crystal; symmetry; system; method; result
MnCoB2; Pmn21, #31; [100] axis strained uniaxially by +0.8%; MACE-MPA-0 (machine-learned potential); "elastic strain energy 0.386 meV atom⁻¹; axial stress under uniaxial loading (tensile positive) 2.002 GPa"
CdHgSeTe; R3m; +1% uniaxial strain along [0001], other dimensions held; DFT (PBEsol); "elastic strain energy 0.613 meV atom⁻¹; axial stress under uniaxial loading (tensile positive) 0.738 GPa"
Mg2CdZn3O6; Cm, #8; [001] axis strained uniaxially by -0.75%; DFT (PBEsol); "elastic strain energy 0.180 meV atom⁻¹; axial stress under uniaxial loading (tensile positive) -0.721 GPa"
hcp Ir; P63/mmc; -1% biaxial strain in the (0001) plane; GFN1-xTB (tight binding); "elastic strain energy 3.308 meV atom⁻¹; ⟨σ_∥⟩ (tension positive) -3.069 GPa"
B2NP; P3m1, #156; [0001] axis strained uniaxially by +1%; GFN1-xTB (tight binding); "elastic strain energy 1.635 meV atom⁻¹; axial stress under uniaxial loading (tensile positive) 5.817 GPa"
Ta2WMoSe8; Pmm2; +2.4% biaxial strain in the (010) plane; PBE+D3(BJ); "elastic strain energy 13.49 meV atom⁻¹; ⟨σ_∥⟩ (tension positive) 4.391 GPa"
Mo6GaAs; Pm-3, #200; (001) biaxial strain, ε_∥ = +2%, ε_⊥ = 0; DFT (PBE); "elastic strain energy 19.00 meV atom⁻¹; ⟨σ_∥⟩ (tension positive) 9.851 GPa"
β-Si3N4; P63/m; +1.5% biaxial strain in the (0001) plane, other dimensions held; GFN1-xTB (tight binding); "elastic strain energy 7.398 meV atom⁻¹; ⟨σ_∥⟩ (tension positive) 6.758 GPa"
Cs4SnS4; P-43m, #215; [110] axis strained uniaxially by +1.5%; PET-MAD-S 1.6 (machine-learned potential); "elastic strain energy 0.486 meV atom⁻¹; axial stress under uniaxial loading (tensile positive) 0.289 GPa"
W2NbMoGe2Si6; Pm, #6; (001)-plane biaxial strain: -1%; PET-MAD-S 1.6 (machine-learned potential); "elastic strain energy 3.452 meV atom⁻¹; ⟨σ_∥⟩ (tension positive) -4.063 GPa"
Ta2NbSbO10; Pm, #6; +2% strain along the [100] axis, no transverse cell relaxation; PET-OMAD-S (machine-learned potential); "elastic strain energy 6.606 meV atom⁻¹; axial stress under uniaxial loading (tensile positive) 6.811 GPa"
Al4TeSeS2; P3m1, #156; [1-100] axis strained uniaxially by +0.75%; PBE+D3(BJ); "elastic strain energy 0.320 meV atom⁻¹; axial stress under uniaxial loading (tensile positive) 0.649 GPa"
CoNiAl2; P4/mmm, #123; (001) biaxial strain, ε_∥ = +3%, ε_⊥ = 0; PET-OMat-S (machine-learned potential); "elastic strain energy 20.49 meV atom⁻¹; ⟨σ_∥⟩ (tension positive) 8.589 GPa"
tetragonal CsAuCl3 perovskite; -; +2.4% strain along the [001] axis, no transverse cell relaxation; DFT (PBE); "elastic strain energy 1.226 meV atom⁻¹; axial stress under uniaxial loading (tensile positive) 0.479 GPa"
Cu2InGaSe4; I-4, #82; (001)-plane biaxial strain: +2%; RPBE+D3; "elastic strain energy 3.348 meV atom⁻¹; ⟨σ_∥⟩ (tension positive) 1.139 GPa"
InGa3N3Sb; Pmm2, #25; +1.6% strain along the [100] axis, no transverse cell relaxation; GFN1-xTB (tight binding); "elastic strain energy 1.855 meV atom⁻¹; axial stress under uniaxial loading (tensile positive) 2.098 GPa"
WMoS2Se2; P3m1, #156; (0001)-plane biaxial strain: +2%; GFN1-xTB (tight binding); "elastic strain energy 8.505 meV atom⁻¹; ⟨σ_∥⟩ (tension positive) 3.615 GPa"
GeSi2N4; Pm; -0.8% uniaxial strain along [100]; GFN1-xTB (tight binding); "elastic strain energy 0.352 meV atom⁻¹; axial stress under uniaxial loading (tensile positive) -1.196 GPa"
Au3Ag3Sn2; Pmm2, #25; [010] axis strained uniaxially by -1.6%; DFT (PBEsol); "elastic strain energy 1.510 meV atom⁻¹; axial stress under uniaxial loading (tensile positive) -1.339 GPa"
AlIn3NSb3; R3m, #160; (0001)-plane biaxial strain: -1.2%; PET-MAD-S 1.6 (machine-learned potential); "elastic strain energy 2.465 meV atom⁻¹; ⟨σ_∥⟩ (tension positive) -1.214 GPa"
Mg3N2O8; P21/c, #14; [001] axis strained uniaxially by +2%; PET-OMAD-S (machine-learned potential); "elastic strain energy 1.428 meV atom⁻¹; axial stress under uniaxial loading (tensile positive) 2.161 GPa"
PbMg2SeTe2; Imm2; +1% uniaxial strain along [010]; SevenNet-l3i5 (machine-learned potential); "elastic strain energy 0.260 meV atom⁻¹; axial stress under uniaxial loading (tensile positive) 0.226 GPa"
AgInSe2; P4/nmm; +3% biaxial strain in the (001) plane; PET-OMAD-S (machine-learned potential); "elastic strain energy 11.90 meV atom⁻¹; ⟨σ_∥⟩ (tension positive) 2.783 GPa"
cubic BaTiO3; -; -2.4% strain along the [110] axis, no transverse cell relaxation; rigid-ion Morse (force field); "elastic strain energy 7.559 meV atom⁻¹; axial stress under uniaxial loading (tensile positive) -8.097 GPa"